Calculated properties

DD-PBE0 on HSE06 geometries gives Fe$_{Ga}$–P$_{N}$ in α-GaN (charge -1, spin 2, about Cs symmetry, nucleus: Ga with 4 N at 1.90 to 1.96 Å, 3.27 Å from the atom with the most spin, mean of 2 alike) (remark: the isotropic part lacks core polarization) a gallium-69 contact hyperfine constant of 8.97 MHz and an anisotropic part (A∥ − a$_{iso}$)/2 of the ⁶⁹Ga hyperfine interaction of 0.67 MHz.